Calculated properties

B3LYP-D4/C-PCM predicts that Si–O bond scission by H₃PO₄ in water for the SiH(OH)₂–OSiH₃ cluster model of hydrogen silsesquioxane (HSQ) (with 3 extra explicit water molecules and 1 M etchant, via an associative route) (remark: this method missed its lab check) has a rise in G at 25 °C evaluated between the same two points as the ωB97M-V barrier of 69.9 kJ mol⁻¹. B3LYP-D4/C-PCM predicts that TiF₃–OTi(OH)₃ + H₃O⁺(aq) (Ti–O acid hydrolysis, TiO₂ cluster model) (3 additional explicit water molecules, 1 M etchant, hydrolysis) (remark: this method missed its lab check; probably too high, as the hydronium must stay beside the bond; the metal has fewer neighbors than in many solids, so may react far more easily than its film; the metal may hold too few waters; ωB97M-V's barriers on metals are below measured ones; forms with a further bridge, which can be much lower, were left out) has a rise in G at 25 °C evaluated between the same two points as the ωB97M-V barrier of 51.7 kJ mol⁻¹. B3LYP-D4/C-PCM predicts that the cleavage of the Ge–O bond by H₃PO₄ in water for the Ge(OH)₃-OSi(OH)₃ cluster model of oxidized SiGe (with 3 extra explicit water molecules and 1 M etchant, via an associative route) (remark: this method missed its lab check) has a rise in G at 25 °C evaluated between the same two points as the ωB97M-V barrier of 23.1 kJ mol⁻¹. B3LYP-D4/C-PCM gives the aqueous cleavage of the Si-O bond of Si(CH2CH2CF3)(OH)2-OSiH3 (a cluster model of a low-k film or a silane's monolayer) by F⁻ (with 3 extra explicit water molecules and 1 M etchant, via an associative route) (remark: this method missed its lab check) a rise in G at 25 °C evaluated between the same two points as the ωB97M-V barrier of 82.6 kJ mol⁻¹. B3LYP-D4/C-PCM gives the reaction of the OH⁻ anion with WO₂(OH)–OWO₂OH (model compound for WO₃) that cleaves the W–O linkage in water (3 additional explicit water molecules, 1 M etchant, hydrolysis) (remark: this method missed its lab check; the metal has fewer neighbors than in many solids, so may react far more easily than its film; the metal may hold too few waters; ωB97M-V's barriers on metals are below measured ones; forms with a further bridge, which can be much lower, were left out) a rise in G at 25 °C evaluated between the same two points as the ωB97M-V barrier of 37.2 kJ mol⁻¹. B3LYP-D4/C-PCM predicts that HF-induced Ge-H cleavage in GeH(GeH₃)(OH)-H (Ge cluster model, aqueous) (direct mechanism with no adduct intermediate, 3 additional explicit waters, etchant concentration 1 mol/L) (remark: this method missed its lab check; ωB97M-V's barriers for Ge and SiGe are far above those from measured etch rates) has a rise in G at 25 °C evaluated between the same two points as the ωB97M-V barrier of 122.5 kJ mol⁻¹. B3LYP-D4/C-PCM gives the aqueous cleavage of the P-O bond of PO(OH)2-OSi(OH)3 (a cluster model of phosphosilicate glass) by HF with H3O⁺ (3 extra explicit H2O, [preassociated etchant] = 1 M, associative mechanism) (remark: this method missed its lab check) a rise in G at 25 °C evaluated between the same two points as the ωB97M-V barrier of 99.8 kJ mol⁻¹. B3LYP-D4/C-PCM gives the aqueous-phase scission of the Si-C linkage by HF in the Si(OH)₃-CH₃ cluster representing a low-κ SiCOH dielectric (with 3 extra explicit water molecules and 1 M etchant, via an associative route) (remark: this method missed its lab check) a rise in G at 25 °C evaluated between the same two points as the ωB97M-V barrier of 183.2 kJ mol⁻¹. B3LYP-D4/C-PCM predicts that the aqueous cleavage of the Si-Ge bond of Si(OSiH3)(GeH3)2-GeH3 (a cluster model of SiGe under its native oxide) by HF (3 further explicit waters, etchant at 1 mol/L, associative path) (remark: this method missed its lab check; ωB97M-V's barriers for Ge and SiGe are far above those from measured etch rates) has a rise in G at 25 °C evaluated between the same two points as the ωB97M-V barrier of 100.8 kJ mol⁻¹. B3LYP-D4/C-PCM predicts that breaking of the Si–O bond in the SiO₂ model compound Si(OH)F₂-OSiH₃ by HF combined with H₃PO₄ under aqueous conditions (3 extra explicit H2O, [preassociated etchant] = 1 M, associative mechanism) (remark: this method missed its lab check) has a rise in G at 25 °C evaluated between the same two points as the ωB97M-V barrier of 46.8 kJ mol⁻¹. B3LYP-D4/C-PCM predicts that the aqueous cleavage of the Al-N bond of [Al(OH)3-NH2]⁻ (a cluster model of AlN in an alkali) by HF with H3O⁺ (1 M pre-complexed etchant, +3 explicit H2O, new metal-ligand bond forms first) (remark: this method missed its lab check; the metal has fewer neighbors than in many solids, so may react far more easily than its film; the metal may hold too few waters; ωB97M-V's barriers on metals are below measured ones) has a rise in G at 25 °C evaluated between the same two points as the ωB97M-V barrier of 24.7 kJ mol⁻¹. B3LYP-D4/C-PCM gives the aqueous oxidation of the Si-Si bond of SiH(OH)-SiH2 in the ring SiH(OH)(SiH2)3 (a cluster model of amorphous silicon) by peracetic acid (extra explicit H2O: 3, etchant: 1 mol/L, reaction type: multistep oxidation) (remark: this method missed its lab check) a rise in G at 25 °C evaluated between the same two points as the ωB97M-V barrier of 65.9 kJ mol⁻¹. B3LYP-D4/C-PCM predicts that aqueous-phase Si–O bond scission by HF + H₃O⁺ in the SiO₂ model cluster SiF₃-OSiH₃ (3 extra explicit H2O, [preassociated etchant] = 1 M, associative mechanism) (remark: this method missed its lab check) has a rise in G at 25 °C evaluated between the same two points as the ωB97M-V barrier of 59.4 kJ mol⁻¹. B3LYP-D4/C-PCM gives the aqueous reaction in which the HO₂⁻ anion oxidizes the germanium–tin bond of the GeSn model cluster Ge(OH)₃-SnH₃ (extra explicit H2O: 3, etchant: 1 mol/L, reaction type: multistep oxidation) (remark: this method missed its lab check) a rise in G at 25 °C evaluated between the same two points as the ωB97M-V barrier of 49.2 kJ mol⁻¹. B3LYP-D4/C-PCM gives aqueous-phase Si–N bond scission by HF + H₃O⁺ in the SiBN model cluster Si(NH₂)₃-NHBH₂ (3 extra explicit H2O, [preassociated etchant] = 1 M, associative mechanism) (remark: this method missed its lab check; probably overstates the barrier, as another protonated group would leave first; ωB97M-V's Si-N barriers are far below those from measured etch rates) a rise in G at 25 °C evaluated between the same two points as the ωB97M-V barrier of 113.8 kJ mol⁻¹. B3LYP-D4/C-PCM predicts that H₃PO₄-mediated Si–O bond scission in the SiO₂ model cluster Si(OH)₃-OSiH₃ in water (with 3 extra explicit water molecules and 1 M etchant, via an associative route) (remark: this method missed its lab check) has a rise in G at 25 °C evaluated between the same two points as the ωB97M-V barrier of 71.1 kJ mol⁻¹. B3LYP-D4/C-PCM gives the Si–C bond-breaking reaction of Si(CH₂SiH₃)₂(OH)-CH₂SiH₃ (a cluster modeling SiC or SiCO) with F⁻ in water (with 3 extra explicit water molecules and 1 M etchant, via an associative route) (remark: this method missed its lab check) a rise in G at 25 °C evaluated between the same two points as the ωB97M-V barrier of 171.4 kJ mol⁻¹. B3LYP-D4/C-PCM gives the aqueous cleavage of the Si-Si bond of Si(OH)3-SiH3 (a cluster model of silicon) by F⁻ (no further explicit waters, etchant at 1 mol/L, associative path) (remark: this method missed its lab check; with so few waters the separated reactants lie too high, so the etchant seems too reactive) a rise in G at 25 °C evaluated between the same two points as the ωB97M-V barrier of 30.5 kJ mol⁻¹. B3LYP-D4/C-PCM predicts that the aqueous cleavage of the Si-O bond of Si(CH(CH3)2)(OH)2-OSiH3 (a cluster model of a low-k film or a silane's monolayer) by HF2⁻ (with 3 extra explicit water molecules and 1 M etchant, via an associative route) (remark: this method missed its lab check) has a rise in G at 25 °C evaluated between the same two points as the ωB97M-V barrier of 73.8 kJ mol⁻¹. B3LYP-D4/C-PCM gives the splitting of the silicon model compound Si(SiH₃)(OH)₂-SiH₃ at the Si-Si bond by the NH₂O⁻ anion in water (with 3 extra explicit water molecules and 1 M etchant, via an associative route) (remark: this method missed its lab check) a rise in G at 25 °C evaluated between the same two points as the ωB97M-V barrier of 48.9 kJ mol⁻¹. B3LYP-D4/C-PCM predicts that Y-O bond breaking by H₂O₂(aq), without O-O scission, in Y₂O₃ modeled as an Y(OH)₂(H₂O)-OY(OH)₂(H₂O) cluster (1 M etchant, 3 more waters treated explicitly, bond from the metal to the incoming group forms first) (remark: this method missed its lab check; the metal has fewer neighbors than in many solids, so may react far more easily than its film; the metal may hold too few waters; ωB97M-V's barriers on metals are below measured ones; forms with a further bridge, which can be much lower, were left out) has a rise in G at 25 °C evaluated between the same two points as the ωB97M-V barrier of 41.5 kJ mol⁻¹. B3LYP-D4/C-PCM gives the aqueous cleavage of the B-O bond of B(OH)2-OSi(OH)3 (a cluster model of borosilicate glass) by water (helped by NH4⁺) (3 further explicit waters, etchant at 1 mol/L, associative path) (remark: this method missed its lab check) a rise in G at 25 °C evaluated between the same two points as the ωB97M-V barrier of 56.1 kJ mol⁻¹. B3LYP-D4/C-PCM predicts that Ge–H bond oxidation in Ge(GeH₃)₃-H (germanium cluster model) by aqueous peracetic acid (PAA) (oxidation by a one-step mechanism, 1 mol dm⁻³ etchant, 3 explicit water molecules added) (remark: this method missed its lab check; B3LYP-D4 and ωB97M-V disagree, so the saddle may be misplaced; ωB97M-V's barriers for Ge and SiGe are far above those from measured etch rates) has a rise in G at 25 °C evaluated between the same two points as the ωB97M-V barrier of 81.8 kJ mol⁻¹. B3LYP-D4/C-PCM gives the wet chemical oxidation of the Ge-Si bond in SiGe (cluster model GeH(GeH₃)₂-SiH₃) by aqueous H₂O₂ (extra explicit H2O: 3, etchant: 1 mol/L, reaction type: multistep oxidation) (remark: this method missed its lab check; ωB97M-V's barriers for Ge and SiGe are far above those from measured etch rates) a rise in G at 25 °C evaluated between the same two points as the ωB97M-V barrier of 127.8 kJ mol⁻¹. B3LYP-D4/C-PCM predicts that H₃PO₄-induced scission of the Ge–O linkage of Ge(OH)₃-OH in the aqueous phase (with 3 extra explicit water molecules and 1 M etchant, via an associative route) (remark: this method missed its lab check) has a rise in G at 25 °C evaluated between the same two points as the ωB97M-V barrier of 34.4 kJ mol⁻¹. B3LYP-D4/C-PCM predicts that the aqueous cleavage of the Si-Cl bond of Si(SiH3)3-Cl (a cluster model of silicon after a halogen's etch) by F⁻ (1 further explicit water, etchant at 1 mol/L, associative path) (remark: this method missed its lab check; rough, as its top isn't a saddle; with so few waters the separated reactants lie too high, so the etchant seems too reactive) has a rise in G at 25 °C evaluated between the same two points as the ωB97M-V barrier of 31.3 kJ mol⁻¹. B3LYP-D4/C-PCM predicts that the aqueous oxidation of the Si-Si bond of Si(GeH3)(SiH3)(OH)-SiH3 (a cluster model of SiGe) by HO2⁻ (3 further explicit waters, etchant at 1 mol/L, multistep oxidation) (remark: this method missed its lab check) has a rise in G at 25 °C evaluated between the same two points as the ωB97M-V barrier of 48.4 kJ mol⁻¹. B3LYP-D4/C-PCM predicts that H₃PO₄-induced Si–Si bond scission in the silicon model cluster SiH(SiH₃)(OH)–SiH₃ in the aqueous phase (direct mechanism with no adduct intermediate, 3 additional explicit waters, etchant concentration 1 mol/L) (remark: this method missed its lab check) has a rise in G at 25 °C evaluated between the same two points as the ωB97M-V barrier of 114.2 kJ mol⁻¹. B3LYP-D4/C-PCM predicts that the aqueous cleavage of the Si-O bond of Si(CH=CH2)(OH)2-OSiH3 (a cluster model of a low-k film or a silane's monolayer) by OH⁻ (3 further explicit waters, etchant at 1 mol/L, associative path) (remark: this method missed its lab check) has a rise in G at 25 °C evaluated between the same two points as the ωB97M-V barrier of 68.4 kJ mol⁻¹. B3LYP-D4/C-PCM gives the aqueous-phase H₃O⁺-promoted hydrolysis of the Si–O linkage in a Si(NH₂)₂(OH)-OSiH₃ cluster representing silicon oxynitride (with 3 extra explicit water molecules and 1 M etchant, via an associative route) (remark: this method missed its lab check; probably overstates the barrier, as another protonated group would leave first) a rise in G at 25 °C evaluated between the same two points as the ωB97M-V barrier of 65.9 kJ mol⁻¹. B3LYP-D4/C-PCM gives F⁻-induced Ge-Ge bond breaking in Ge(GeH₃)(OH)₂-GeH₃ (a germanium cluster model) in water (direct mechanism with no adduct intermediate, 3 additional explicit waters, etchant concentration 1 mol/L) (remark: this method missed its lab check; ωB97M-V's barriers for Ge and SiGe are far above those from measured etch rates) a rise in G at 25 °C evaluated between the same two points as the ωB97M-V barrier of 125.0 kJ mol⁻¹. B3LYP-D4/C-PCM predicts that Ge–Ge bond cleavage in GeH₂(GeH₃)-GeH₃ (Ge cluster model) by H2O, assisted by H₃PO₄, in aqueous solution (direct mechanism with no adduct intermediate, 3 additional explicit waters, etchant concentration 1 mol/L) (remark: this method missed its lab check; ωB97M-V's barriers for Ge and SiGe are far above those from measured etch rates) has a rise in G at 25 °C evaluated between the same two points as the ωB97M-V barrier of 185.1 kJ mol⁻¹.